Computed values

We ran r2SCAN+rVV10 on Co1 Pd1 Te4 [C2/m] and found that its 5p orbital population per Te atom (occupied states) is 4.1 and its occupied Te 5p band centre relative to E_F is -3.40 eV.

We ran r2SCAN+rVV10 on Ce1 K4 Se8 Y3 [R-3m] and found that its 3p orbital population per K atom (occupied states) is 6.0, its centre of gravity of the occupied K 3p states with respect to the top of the valence band is -14.53 eV, its 5d orbital population per Ce atom (occupied states) is 1.8, its 4f orbital population per Ce atom (occupied states) is 1.2, its centre of gravity of the occupied Ce 4f states with respect to the top of the valence band is -0.26 eV and its 4d orbital population per Y atom (occupied states) is 1.7.

When Ca2Pd3ZnSn4 [P-4m2] is calculated with r2SCAN meta-GGA, the 5p orbital population per Sn atom (occupied states) is 3.2 and the occupied Sn 5p band centre relative to E_F is -2.84 eV.

We ran r2SCAN+rVV10 on Br7 La2 Rb1 [Cmmm] and found that its 4p orbital population per Rb atom (occupied states) is 6.0, its centre of gravity of the occupied Rb 4p states with respect to the top of the valence band is -10.11 eV, its 5d orbital population per La atom (occupied states) is 1.6, its 4f orbital population per La atom (occupied states) is 0.2, its centre of gravity of the occupied La 4f states with respect to the top of the valence band is -1.42 eV and its 4p orbital population per Br atom (occupied states) is 5.4.

We ran r2SCAN meta-GGA on Co5 P3 Y1 [Pnma] and found that its 4d orbital population per Y atom (occupied states) is 2.5, its occupied Y 4d band centre relative to E_F is -3.57 eV, its 3d orbital population per Co atom (occupied states) is 7.9, its occupied Co 3d band centre relative to E_F is -2.13 eV, its 3p orbital population per P atom (occupied states) is 3.7 and its occupied P 3p band centre relative to E_F is -5.26 eV.

When Fe1 H1 O7 P2 [P2_1/c] is calculated with r2SCAN+U, the 3d orbital population per Fe atom (occupied states) is 5.6, the centre of gravity of the occupied Fe 3d states with respect to the top of the valence band is -5.72 eV, the 1s orbital population per H atom (occupied states) is 0.4, the centre of gravity of the occupied H 1s states with respect to the top of the valence band is -7.68 eV, the 3p orbital population per P atom (occupied states) is 1.1 and the centre of gravity of the occupied P 3p states with respect to the top of the valence band is -5.47 eV.

When C13H15NO3 [P-1] is calculated with r2SCAN+rVV10, the 2p orbital population per N atom (occupied states) is 3.6 and the centre of gravity of the occupied N 2p states with respect to the top of the valence band is -5.98 eV.

When Li1 O8 Os2 Tl1 [C2/m] is calculated with r2SCAN meta-GGA, the 2p orbital population per O atom (occupied states) is 4.7 and the occupied O 2p band centre relative to E_F is -4.99 eV.